Simulation summary

Compound, Case, Method, Remark, Result
F/Si(100)-(2×1) with F-Si-Si-F dimers, "etch step (*Si)2SnF2 + HF(g) → (*Si)SnF3 + *SiH (HF breaking the Sn-Si back bond; once the site has reacted with 1 F2; Sn in place of the reacting Si atom), supercell cross-section 1.18 nm²", r2SCAN+rVV10, "its k-points omit Γ, so the gap may be too wide", vacuum-referenced highest occupied eigenvalue of the slab prior to the step -6.92 eV; vacuum-aligned LUMO level of the starting slab -5.52 eV
α-quartz SiO₂(0001) surface with 9.7 geminal OH groups per nm², "etch step (*O)SiF3 + NH3(g) → *OH + SiF3(NH2)(g) (NH3 breaking the last Si-O back bond; once the site has reacted with 1 HF), supercell cross-section 1.44 nm²", r2SCAN+rVV10, -, "vacuum-referenced highest occupied eigenvalue of the slab prior to the step -8.18 eV; vacuum-aligned LUMO level of the starting slab -1.92 eV; vacuum-aligned highest occupied level of the product slab, free of gaseous products -8.01 eV; vacuum-aligned lowest unoccupied level of the product slab, free of gaseous products -1.91 eV"